DFT results

bare W(110), HfCl4 adsorbed on a full inhibitor layer of benzotriazole (bound by benzotriazole → C6H5N3*; 2.0 per nm²), less one molecule per cell,, 1.48 nm² cell by r2SCAN+rVV10 (remark: not checked against measurements) => energy change on adsorption of the intact molecule (negative if bound) -3.23 eV
free-standing HfO<sub>2</sub> slab (parent phase: tetragonal P42/nmc, orientation: (101), cation layers: 6), indexed on a 3.6 × 3.6 × 5.2 Å cell, bare, doped with 1 La for Hf and 1 F for O per 45 Å² cell, dopants in the second cation layer by PBEsol on r2SCAN+rVV10 geometries (remark: not checked against measurements; the doped film is only metastable) => solution energy (taking up hexagonal La2O3 and HF and giving off monoclinic HfO2 and H2O) -1.147 eV per La, doping-induced shift of the dopant-side vacuum level relative to the far-side vacuum level 0.36 eV
Cl dopant at the O site of amorphous In-Ga-O with cation ratio In:Ga = 1:1, at an O site originally bonded to Ga at 1.98 Å, Ga at 2.04 Å, In at 2.16 Å, In at 2.54 Å, Fermi level at the conduction band minimum, against ½Cl2 and ½O2 by HSE06 (remark: a learned potential made the glass; not checked against measurements; one site in one model; in a larger cell the conduction band may take its electrons) => energy of formation for charge state -1 4.20 eV
Y<sub>2</sub>O<sub>3</sub>(111) (bixbyite, hydroxylated, bridging OH: 3.1 nm⁻²), surface O atom (bonded to 3 Y, and to Hf of the adsorbate; 0.5 Å below the adsorbate-free surface's top heavy atom) beside the adsorbed product of the step O-H* + HfCl4 → O-HfCl3* + HCl, coverage 0.52 per nm² by r2SCAN+rVV10 (remark: the product may have lower forms) => minimum bond distance r<sub>min</sub>(O–Y) 2.33 angstrom, d<sub>max</sub>(O–Y) 2.47 angstrom, O(surface)-Hf(adsorbate) bond distance 1.94 angstrom
InGaZnO<sub>4</sub> in the amorphous state, O atom (neighbours Ga at 1.86 Å (which has 4 O), Zn at 1.95 Å (4 O), In at 2.10 Å (5 O)), defect-free, quenched sample 1, 1 eV broadening, energy scale calibrated to ZnO's measured peak by r2SCAN with half a core hole (remark: not checked against measurements; a learned potential made the glass) => peak absorption cross section at the oxygen K edge (1st peak out of 3) 0.91 Mb, cross section at the 2nd of 3 maxima in the O K-edge NEXAFS 0.87 Mb, oxygen K-edge X-ray absorption cross section at peak 3 of 3 0.86 Mb
SiO<sub>2</sub>/Si(001) stack compressed biaxially by 1.5%, Si atom (bonded to 1 H at 1.49 Å and 3 Si at 2.31 to 2.35 Å; 0.9 Å into the Si from the interface) in a stack by HSE06 (remark: one small model of the interface) => ground-state intrinsic atomic orbital charge q<sub>IAO</sub> of Si 0.04 e
gas-phase dissociative electron attachment e⁻ + BMeCl2 → BCl2 + CH3⁻ by CCSD(T)//ωB97X-D3(BJ) (remark: not checked against measurements) => minimum energy thermochemically required for the reaction at 0 K 4.44 eV
amorphous Al<sub>2</sub>O<sub>3</sub> surface with an OH density of 7.2 nm⁻², reaction [C4H7O2]* + Mo(CO)6 → [C4H7O2]Mo(CO)5* + CO at a full inhibitor layer of butanoic acid (bound by nPrCOOH + OH* → C4H7O2* + H2O; 4.5 per nm²), less one molecule per cell,, 1.11 nm² cell by ωB97M-V//r2SCAN+rVV10 (remark: not checked against measurements; one patch of a glass that a learned potential made; the reference layer relaxed to a lower form; the slab has a lower form) => reaction energy to the adsorbed products, relative to the separated reactants 0.18 eV, reaction energy between isolated reactants and isolated products 0.26 eV